Simulation summary

Task: estimate the transition-state theory on r2SCAN-D4//PBE0-D3(BJ) result for the gas-phase reaction ZnCl(NHEt) → ZnCl(NH2) + C2H4 (remark: not checked against measurements).
Answer: log10 of the first-order rate coefficient at the high-pressure limit, in s⁻¹, at 200 °C -14.7, log10 of the first-order rate coefficient at the high-pressure limit, in s⁻¹, at 300 °C -9.8 and log10 of the first-order rate coefficient at the high-pressure limit, in s⁻¹, at 400 °C -6.4

Q: What does optB88-vdW//rev-vdW-DF2 give for the reaction SiH4* → SiH3* + H* on Mo(110) precovered with 10.7 O per nm² (1.12 nm² cell) (remark: not checked against measurements; an adsorbed state may be short-lived; it may split as it lands; the layer rearranges into a lower form than its reference; the layer rearranges into a higher form than its reference, and a lower one may exist; the layer has a lower arrangement that the search missed)?
A: The energy of reaction with all species adsorbed separately is -0.74 eV.

Q: What does rev-vdW-DF2 give for Al(CH3CH(CH2)CH3)2 + TiCl4 → Al(CH3CH(CH2)CH3)2Cl + TiCl3 (all species adsorbed, γ-TiAl(110), Al termination) (remark: this method missed its lab check; the program warned about an electronic state; a lower minimum lies just before the saddle)?
A: The ΔE‡ from the separately adsorbed reactants is 0.44 eV.

Task: estimate the PBEsol ΔSCF on r2SCAN geometries result for an O atom (bonded to 3 Zr at 2.06 to 2.21 Å; 4.3 Å into the amorphous ZrO2 from the electrode's outer plane) in a stack of TiN(001)/amorphous ZrO2/TiN(001) (remark: atoms' shifts narrowly missed their lab check; one small model of the interface; the stack has a lower, rebuilt form; the shift's zero is unsure by a few tenths of an eV).
Answer: O 1s peak shift toward higher binding energy from the average position in a-ZrO2 at 3 to 5.5 Å from the metal surface 0.08 eV, initial-state O 1s binding-energy shift, referenced to the average in the a-ZrO2 at 3–5.5 Å from the metal 0.05 eV and O 1s final-state shift vs. the mean BE in a-ZrO2 at 3–5.5 Å from the metal 0.03 eV

Task: estimate the a mean-field microkinetic model on optB88-vdW//rev-vdW-DF2 (worse than guessing on published processes) result for thermal ALD of TiSi2 on Si-terminated C54-TiSi2(111) from Ti(CH3CH(CH3)O)4, then SiH2Cl2 (doses: 10 Pa for 2 s then 100 Pa for 10 s, with 5 s purges) (remark: this model missed its lab check; the model has no sink for the precursor's carbon, so any that stays limits growth; saturation is unsure, as dense layers rebuild the surface; no growth of TiSi2, with solid SiC favoured; that may be false, as this functional puts deposition too far uphill; not yet steady).
Answer: net growth per cycle (GPC) of Si at 100 °C 0.0069 atoms/nm² and net growth per cycle (GPC) of Ti at 100 °C 0.00 atoms/nm²

Task: estimate the PBEsol result for Ba-doped SrTiO3 perovskite (4 Ba replacing Sr per 8 f.u.) (one quasi-random cell, (001) film at -2% biaxial strain, space group P42mc, pseudocubic axes a ≤ b) (remark: not checked against measurements; for one orientation of the dopants; the cell is polar, so this may be a frozen ferroelectric's response; omits the quantum motion that keeps real SrTiO3 non-polar; includes local shifts around the defects).
Answer: P_ionic from formal oxidation states 27.3 μC cm⁻²

Task: estimate the r2SCAN+rVV10 result for Ca/Si co-substituted AlN in the layered hexagonal phase, kept flat, with cation-site fractions of 8.33% and 8.33%, respectively (0% biaxial strain relative to the wurtzite phase's (0001) plane, one Al40Ca4Si4N48 SQS cell).
Answer: average Bader charge per Al atom 2.52 e, average Bader charge per Ca atom 1.34 e, average Bader charge per Si atom 3.17 e and average Bader charge per N atom -2.48 e

Task: estimate the r2SCAN+rVV10 result for wurtzite AlN co-doped with Zn (8.33% of cation sites) and Sn (8.33% of cation sites) (zero pressure, one Al40Zn4Sn4N48 SQS) (remark: this method missed its lab check).
Answer: ion-clamped dielectric constant perpendicular to c 4.56 and ε∞ (E ∥ c) 4.83